1. WGeSi (space group Amm2, orthorhombic): PBEsol DOS near EF (about ±0.4 eV) 0.184 states/eV per atom
2. Ba2FeNbO6 (space group P4/mmm), neutral Fe interstitial, 30-atom cell: PBEsol (remark: not the ground state) DOS near EF (about ±0.4 eV) 0.330 states/eV per atom, electron spin polarization in an energy window around EF -58.25 %, total spin moment ms of the cell 12.45 μB, maximum site-projected spin moment 3.141 μB